Calculated properties

| Formula | System | Theory | Remark | Result |
|---|---|---|---|---|
| pristine (100) surface of TiN | reaction Ta(NMe2)5 → Ta(NMe2)4* + NMe2* (Ta(NMe2)5 = pentakis(dimethylamido)tantalum), cell footprint 1.16 nm², gas pressure set to 10 Pa | transition-state theory on rev-vdW-DF2//r2SCAN+rVV10 | this method missed its lab check on sticking probabilities; crowded by its periodic images | Arrhenius activation energy of the surface reaction starting from the adsorbed state at 250 °C 1.13 eV; log10 of the forward rate constant from the adsorbed state (s⁻¹) at 250 °C 4.0; lg(k_rev/s⁻¹), T = 250 °C 3.9; log10 of the forward rate per site in s⁻¹ at 250 °C, ignoring the reverse reaction -2.7 |
| Si(111), with one H on each top Si atom | band of the bend of SiH bonded to three Si (mixed with the symmetric Si-C stretch of CH3 bonded to Si; 9 modes per cell) at the reacting site after the step Si-H* + SiMe3(NMe2) → Si-SiMe3* + HNMe2, 1.2 nm² cell | PBEsol | not checked against measurements; the product may have lower forms | IR band intensity per simulation cell (electric field along the surface normal) 4.7 km/mol |